Computed values

formula; theory; theoretical E_gap [eV]; expt.
GaN; RPBE+D3; 1.7; band gap 3.44 eV (direct)